First-principles data

- CHCHC* → C$_2$H$_2$* + C* on the Mo/N-terminated β-Mo$_2$N(001) surface: rev-vdW-DF2 (remark: not checked against measurements) reaction energy with each species adsorbed separately -1.06 eV